CCSD(T)//ωB97X-D3(BJ) predicts that dissociative electron attachment to gas-phase As(CF3)2 forming CF3⁻ and As(CF3) (remark: not checked against measurements) has a thermodynamic threshold energy at 0 K of 0.65 eV. harmonic transition-state theory on r²SCAN+rVV10//rev-vdW-DF2 gives the reaction MoO(OH)Cl2* + H* → MoOCl2* + H2O* on Mo/Si-terminated tetragonal MoSi2(110) (remark: the same calculation in rev-vdW-DF2 missed its lab check on barriers; the saddle is only one stage's, and another may be higher; DFT didn't follow the whole path) a log10 of the forward rate constant in s⁻¹ at 200 °C, per site at unit coverages of -2.2, a log10 of the forward rate constant in s⁻¹ at 300 °C, per site at unit coverages of 0.4, a log10 of the forward rate constant in s⁻¹ at 400 °C, per site at unit coverages of 2.2 and a common logarithm of the rate constant of the back reaction in s⁻¹ per site, at 300 °C and unit coverages of 4.3. RPBE gives a single Ir adatom at an A step (with a square microfacet) of Au(111) (remark: the same calculation in r2SCAN+rVV10 missed its lab check on barriers; the adatom is metastable, as it's lower once it enters or rearranges the surface) a terrace migration energy for hopping, upper terrace of 0.240 eV, an energy barrier for hops parallel to the step, at its lower edge of 0.821 eV, a downhill hopping barrier across the step, from the upper edge of 0.649 eV, an Ehrlich-Schwoebel (ES) barrier, hopping mechanism, as descent saddle minus terrace saddle of 0.277 eV, an Ea for step descent by exchange (initial state at the upper step edge) of 0.007 eV and an EES (exchange), descent saddle relative to terrace saddle of -0.365 eV. r²SCAN predicts that V_Ga near the SiO2/GaN interface on the polar faces of GaN (3.9 Å into the GaN from interface 2 (N-face (000-1) GaN against SiO2), site bonded to 4 N) (remark: one site in one model; the defect moves or rebonds away from this site; not converged with the cell's size; an unsure charge correction; the same calculation in HSE06 missed its lab check) has an Et − Ev (+3/0), GaN of 0.42 eV. HISS predicts that a N-for-O substitution in anatase TiO2 in I4_1/amd, no. 141 (net magnetization 1 μB (q = +2), 0 μB (q = +1), metastable geometry for q = +1) (remark: one charge is never the lowest (negative U); it has rearranged away from the named sites; a lower electronic state was found; such values missed their lab check) has a vertical optical ionization energy, electron to the conduction band, initial charge state +1 of 2.48 eV. RPBE//rev-vdW-DF2 gives *HCHO → *HCO + *H on Ru(0001) predosed with chlorine to 5.9 atoms nm⁻² (lateral cell area: 1.02 nm²) an activation barrier relative to the adsorbed reactant of 0.17 eV, an activation barrier for the back reaction starting from separately adsorbed products of 0.68 eV and a transition-state energy relative to that on the clean surface, both referenced to the gas phase of 0.65 eV. LDA on r²SCAN+rVV10 geometries predicts that a short-circuited TiN(111)/ZnO(0001)/TiN(111) capacitor with a wurtzite film and N-terminated electrodes (thickness 8 cation planes, NaCl-type TiN strained to the film, monodomain) (remark: the same calculation in r2SCAN+rVV10 missed its lab check; an electrode reconstructed; an interface reacted; a band edge may be pinned at the Fermi level; includes any change in the interface's bonding) has a change in electron Schottky barrier height on polarization reversal (P away from minus toward the electrode) of 0.32 eV. ωB97M-V//ωB97X-D3(BJ) predicts that the product complex of the gas-phase ligand exchange Al(CH3)2Cl + SiH2I2 → Al(CH3)2I + SiH2ClI (singlet) (remark: not checked against measurements) has a ΔH_298 with respect to the isolated reactants of -33.8 kJ/mol. ωB97X-D3(BJ) gives gaseous Sn(Me-amd)2⁺ (doublet, cation of: bis(N,N'-dimethylacetamidinato)tin) a shortest Sn–N bond length (central atom to ligand) of 2.105 Å, a longest Sn–N distance from the central atom to a ligand of 2.181 Å, a narrowest N–Sn–N angle of 62 ° and a maximum N–Sn–N valence angle of 151 °. RPBE ΔSCF on r²SCAN+rVV10 geometries gives an I atom (in HfI2; bonded to Hf, and to Ni of the surface; one of 2 alike) of reacted HfI4 (split into HfI2 (on Ni and Si), I (on Ni) and I (on Si)) on bare NiSi(010), in the setting Pnma, whose b is the shortest axis (coverage 0.89 per nm²) (remark: its lab check passed, but had no case like this; the thin slab distorts; the surface is metastable, as it has a lower form; other products may be lower) an I 3d5/2 binding energy (referenced to the Fermi level, calibrated to one measured line) of 619.39 eV. RPBE//r²SCAN+rVV10 predicts that the reaction H2O(g) → O(surface) + H2(g) on O adsorbed on clean Ag(100), coverage 3.0 nm⁻² (A = 1.33 nm² per surface cell) (remark: r2SCAN+rVV10 missed its lab check) has a cumulative average reaction energy up to this coverage, starting from zero of 2.01 eV. PBEsol on HSE06 geometries gives a Mg-for-Al substitution complexed with a Si-for-Al substitution in sapphire (Al2O3) (charge +1, spin 1/2, about C1 symmetry, nucleus: Si with 6 O at 1.76 to 1.89 Å, part of the defect, 5.56 Å from the atom with the most spin) (remark: the isotropic part lacks core polarization) a Si-29 contact hyperfine constant of 0.12 MHz and an anisotropic ²⁹Si hyperfine constant b (A∥ = a + 2b) of -0.06 MHz. harmonic transition-state theory on optB88-vdW//rev-vdW-DF2 gives breakdown of (CH3)2NNH2* into N(CH3)2* and NH2* on an Mo(110) surface carrying a preadsorbed O layer of 10.7 atoms per nm² (lateral cell area: 1.12 nm²) (remark: the same calculation in rev-vdW-DF2 missed its lab check on clean surfaces' barriers; the layer has a lower arrangement that the search missed; any barrier to entering the layer is left out) a base-10 logarithm of the reaction probability per incident gas molecule at 300 °C, if not blocked by the layer of 0.0. r²SCAN gives cleavage through a sheet of Ru on Co sites in the (111) plane of CoSi2 in Fm-3m (fluorite-type structure, 2.05 Ru per nm² or 1 per 4 primitive cells of the plane, neutral cell, cut between atomic planes 1.53 Å apart, with Si outermost on both sides) a traction at a rigid opening displacement of 0.25 Å of 26.5 GPa, a traction at a rigid opening displacement of 0.41 Å of 29.5 GPa, a traction at a rigid opening displacement of 0.45 Å of 29.4 GPa, a traction at a rigid opening displacement of 0.65 Å of 26.5 GPa, a traction at a rigid opening displacement of 0.9 Å of 20.5 GPa and a traction at a rigid opening displacement of 1.4 Å of 8.68 GPa. RPBE//rev-vdW-DF2 gives the reaction Hf(MeCp)* → Hf(cyclo[C(CH2)CHCHCHCH])* + H* on Hf/N-terminated HfN(100) (remark: this method puts whole depositions too far uphill) a ΔrE for separately adsorbed species of -0.13 eV. rev-vdW-DF2 predicts that the reaction Hf(MeCp)2* → Hf(MeCp)* + (MeCp)* on Si-terminated HfSi(210) (axes b < c < a) (remark: this method puts whole depositions too far uphill) has a ΔrE for separately adsorbed species of -0.14 eV.